DFT results

Formula & Space group & Theory & Result \\
\hline
orthorhombic La4PdPt3 & Pmm2 & r²SCAN & shortest La–Pt bond length 3.02 Å; shortest Pd–Pt bond length 3.02 Å \\
orthorhombic CrPSe3 & Pnma & r²SCAN+rVV10 & shortest P–Se bond length 2.31 Å; shortest Cr–Se bond length 2.48 Å \\
HoSbBr6 & C2 & r²SCAN+rVV10 & shortest Ho–Br bond length 2.78 Å; shortest Sb–Br bond length 2.81 Å \\
rhombohedral Cs2NaPu3O12 & R-3m & r²SCAN+U & shortest Pu–O bond length 1.80 Å; shortest Na–O bond length 2.32 Å; shortest Cs–O bond length 3.36 Å \\
orthorhombic RuIr5Ga6 & Immm & r²SCAN & shortest Ru–Ga bond length 2.59 Å; shortest Ir–Ga bond length 2.60 Å \\
CoPdRhS4 & Imma & r²SCAN & shortest Co–S bond length 2.26 Å; shortest Pd–S bond length 2.33 Å; shortest Rh–S bond length 2.35 Å \\
tetragonal ScHf5Ru4 & P4/mmm & r²SCAN & shortest Hf–Ru bond length 2.78 Å; shortest Sc–Hf bond length 3.18 Å \\
tetragonal FePt6Cu2 & P42/mnm & r²SCAN & shortest Fe–Pt bond length 2.61 Å; shortest Pt–Cu bond length 2.66 Å \\